Crystal; Space group; System; Functional; Result
Sc₆BC; P2/m; +1.6% biaxial strain in the (001) plane; r2SCAN; "longest B bond length in the first coordination shell 2.424 Å; strain component in the direction normal to (001) -0.628 %"
MgHf₂O₅; Cmcm; -; PBEsol; formation enthalpy -3.43 eV/atom